A (001) slab of Ta₃GeSi₅ (space group C2) (19.8 Å thick film) was studied in r2SCAN meta-GGA, where its surface energy equals 2.49 J/m².